Calculated properties

L12 TiCo3 (Pm-3m), +1.5% uniaxial strain along [111] | r2SCAN (remark: doubtful) | density of states within about 0.2 eV of the Fermi energy 0.838 states/eV per atom | average v_F 2.777 10⁵ m/s | spin polarization near the Fermi level -92.30 % | largest atomic spin magnetic moment 1.286 μ_B | strain energy 2.470 meV per atom | axial stress under uniaxial loading (tensile positive) 4.897 GPa
Sc2PtCu2 intermetallic (I4/mmm, no. 139), -1.6% strain applied along the [110] axis | r2SCAN | density of states within about 0.2 eV of the Fermi energy 0.359 states/eV per atom | strain energy 2.413 meV per atom | axial stress under uniaxial loading (tensile positive) -2.981 GPa
AgInGa5 intermetallic (P4/mmm, no. 123), -2.4% isotropic strain within the (110) plane | r2SCAN | density of states within about 0.2 eV of the Fermi energy 0.384 states/eV per atom | strain energy 2.138 meV per atom | average in-plane stress (tensile positive) -0.735 GPa
Hf5W2 intermetallic (R-3m, no. 166) | optB88-vdW (remark: doubtful: the cells may differ in a second way, such as a distortion that only some of them made, so their differences needn't come from the stated change) | density of states within about 0.2 eV of the Fermi energy 1.467 states/eV per atom
HfZn3Ga3 (R-3m), -1.5% biaxial strain in the (0001) plane | v2-sregTM | density of states within about 0.2 eV of the Fermi energy 0.260 states/eV per atom
In5NAs3Sb (R3m, no. 160) | r2SCAN | density of states within about 0.2 eV of the Fermi energy 0.088 states/eV per atom
ordered Sn0.5Si0.125Ge0.375 (R3m, no. 160), +1.5% [0001] uniaxial strain, lateral dimensions fixed | HLE17 | density of states within about 0.2 eV of the Fermi energy 0.109 states/eV per atom
Hf3Rh2PdAl3 (P-62m), -3% biaxial strain in the (0001) plane, other dimensions held | mBEEF | density of states within about 0.2 eV of the Fermi energy 0.417 states/eV per atom